{"formula": "LiAl2Te3I", "sg": "Cm", "xc": "HSEsol", "total magnetic moment per atom [Bohr magnetons per atom]": 0.0}
{"formula": "NaF3", "sg": "R-3m", "xc": "r2SCAN", "total magnetic moment per atom [Bohr magnetons per atom]": 0.0}
{"formula": "La4NiSb2As2", "sg": "P63/mmc", "xc": "r2SCAN", "total magnetic moment per atom [Bohr magnetons per atom]": 0.0}
{"formula": "Ba3MoB2O9", "sg": "P1", "xc": "PBE", "total magnetic moment per atom [Bohr magnetons per atom]": 0.0}
{"formula": "SrGeO2(OH)2", "sg": "Fdd2", "xc": "r²SCAN+rVV10", "total magnetic moment per atom [Bohr magnetons per atom]": 0.0}
{"formula": "CaGdTi2O6", "sg": "Pmn21", "xc": "r2SCAN", "total magnetic moment per atom [Bohr magnetons per atom]": 0.6}
{"formula": "wurtzite-stannite Cu2ZnGeS4", "sg": "Pmn21", "xc": "r2SCAN", "total magnetic moment per atom [Bohr magnetons per atom]": 0.0}
{"formula": "hexagonal MnNiGe", "sg": "P63/mmc", "xc": "r²SCAN+rVV10", "total magnetic moment per atom [Bohr magnetons per atom]": 0.0}